DFT results

[r²SCAN] monoclinic Zr4Zn2In5 (No. 10): D(E) averaged from about 0.4 eV below to about 0.4 eV above E_F = 0.399 states/eV per atom
[HSE] TiIr2In (I4/mmm), neutral In-on-Ti antisite, 32-atom cell (remark: doubtful: the average over energy may be far from the value at the Fermi level itself, and can even change the other way): D(E) averaged from about 0.4 eV below to about 0.4 eV above E_F = 0.218 states/eV per atom
[MVS] CoSn2 (I4/mcm), Sb substituting for Sn, 1 in 16: D(E) averaged from about 0.4 eV below to about 0.4 eV above E_F = 0.475 states/eV per atom
[HSE] hexagonal CaYPd6 (No. 187): D(E) averaged from about 0.4 eV below to about 0.4 eV above E_F = 0.282 states/eV per atom
[rMS-RPBEl] hexagonal ZrIr3B4 (No. 176): D(E) averaged from about 0.4 eV below to about 0.4 eV above E_F = 0.258 states/eV per atom
[SG4] La2NiN2 (I4/mmm), neutral N vacancy, 25-atom cell: D(E) averaged from about 0.4 eV below to about 0.4 eV above E_F = 0.422 states/eV per atom
[HSE] trigonal La3Rh2CuIn3 (No. 157), In_La (q = 0) center, 27-atom host supercell: D(E) averaged from about 0.4 eV below to about 0.4 eV above E_F = 0.489 states/eV per atom
[HSE] trigonal Fe4Co (No. 164), Ni_Fe center (site 3 of 4), 4.17% Ni-doped (remark: doubtful: the cell isn't fully relaxed): D(E) averaged from about 0.4 eV below to about 0.4 eV above E_F = 0.823 states/eV per atom
[r²SCAN] rhombohedral Sc4Rh2PtGa (No. 166), Zn_Ga center, 1 out of 4: D(E) averaged from about 0.4 eV below to about 0.4 eV above E_F = 0.502 states/eV per atom
[HSE12s] rhombohedral Au3In3Sb (No. 148), Sn_In center, 1 out of 12: D(E) averaged from about 0.4 eV below to about 0.4 eV above E_F = 0.326 states/eV per atom
[HSE12s] Ga3Al2P3Sb2 (R3m), S substituting for Sb (next to 4 Ga), 1 in 8: D(E) averaged from about 0.4 eV below to about 0.4 eV above E_F = 0.144 states/eV per atom
[r²SCAN] tetragonal LaCuPdSb2 (No. 129), Cu_Sb (q = 0) center (4-fold site), 40-atom host supercell: D(E) averaged from about 0.4 eV below to about 0.4 eV above E_F = 0.400 states/eV per atom
[r²SCAN+SOC] monoclinic La2AgGa2 (No. 12): D(E) averaged from about 0.4 eV below to about 0.4 eV above E_F = 0.735 states/eV per atom
[r²SCAN] trigonal Ta2W2SSe7 (No. 156): D(E) averaged from about 0.4 eV below to about 0.4 eV above E_F = 0.344 states/eV per atom
[HSE] orthorhombic Sc5SbBi4 (No. 71), V_Sc (q = 0) center (site 2 of 3), 30-atom host supercell: D(E) averaged from about 0.4 eV below to about 0.4 eV above E_F = 0.260 states/eV per atom
[GGA-PBEsol] cubic Mo3Zn (No. 223), vanadium dopant on a molybdenum site, 1 out of 24: D(E) averaged from about 0.4 eV below to about 0.4 eV above E_F = 0.748 states/eV per atom